First-principles data

Calculations on Ca12Cu6Ga (Im-3) with r²SCAN yield an imaginary part of the interband dielectric function at 0.5 eV of 112, an imaginary part of the interband dielectric function at 0.75 eV of 60, an imaginary part of the interband dielectric function at 1 eV of 26, an imaginary part of the interband dielectric function at 1.25 eV of 14, an imaginary part of the interband dielectric function at 1.5 eV of 15 and an imaginary part of the interband dielectric function at 2 eV of 12.